First-principles data

Crystal; Space group; System; Functional; Remark; Result
löllingite (iron diarsenide); -; -; PBE; -; calculated minimum direct band gap 0.439 eV
Au4AsP5; Cm, #8; -; PET-OMat-S (machine-learned potential); -; "transverse elastic wave velocity in the polycrystal 1.845 km s⁻¹; Debye characteristic temperature from elastic data 227.5 K"
(11-20) AuPtBa2As2 surface; P-6m2, #187; 4.5 Å thick; SevenNet-0 (machine-learned potential); -; specific surface energy 0.5 J/m2
TaMoS2Se2; P3m1, #156; substitutional P impurity at the S site (next to 3 Ta), substituted fraction x = 1/8; PBE; doubtful: it includes the strain energy of another functional's geometry; substitutional energy 1.9 eV